{"formula": "GaAl3P3As", "sg": "Amm2", "case": "neutral P-on-Al antisite (next to 1 As and 3 P), 32-atom cell", "xc": "r2SCAN", "mean outward relaxation of the nearest neighbours around the defect [Å]": 0.049, "maximum host-atom displacement [Å]": 0.147}
{"formula": "rhombohedral ZnB2CrO6", "sg": "R-3", "case": "neutral v_Cr defect, cell size N_atoms = 40", "xc": "r2SCAN", "mean outward relaxation of the nearest neighbours around the defect [Å]": 0.222, "maximum host-atom displacement [Å]": 0.267}
{"formula": "monoclinic ZrSnS2Se2", "sg": "Cm", "case": "neutral S_Sn defect, cell size N_atoms = 24", "xc": "r2SCAN", "mean outward relaxation of the nearest neighbours around the defect [Å]": -0.047, "maximum host-atom displacement [Å]": 0.251}
{"formula": "InGaAl4Sb6", "sg": "Pm", "case": "neutral Al-on-In antisite, 48-atom cell", "xc": "r2SCAN", "mean outward relaxation of the nearest neighbours around the defect [Å]": -0.122, "maximum host-atom displacement [Å]": 0.125}
{"formula": "trigonal Ta4V2C3", "sg": "P3m1", "case": "neutral Va_C defect (site 2 of 3), cell size N_atoms = 36", "xc": "r2SCAN", "mean outward relaxation of the nearest neighbours around the defect [Å]": 0.038, "maximum host-atom displacement [Å]": 0.078}
{"formula": "monoclinic Na4MgSi2Se6", "sg": "C2", "case": "neutral Mg_Na defect (site 3 of 4), cell size N_atoms = 26", "xc": "r2SCAN", "mean outward relaxation of the nearest neighbours around the defect [Å]": -0.076, "maximum host-atom displacement [Å]": 0.136}
{"formula": "tetragonal Ti2Ir", "sg": "I4/mmm", "case": "neutral v_Ti defect, cell size N_atoms = 27", "xc": "r2SCAN", "mean outward relaxation of the nearest neighbours around the defect [Å]": 0.002, "maximum host-atom displacement [Å]": 0.099}
{"formula": "monoclinic Ga3Al3P5As", "sg": "P2", "case": "neutral Ga_P defect (site 1 of 3), cell size N_atoms = 24", "xc": "r2SCAN", "mean outward relaxation of the nearest neighbours around the defect [Å]": 0.091, "maximum host-atom displacement [Å]": 0.123}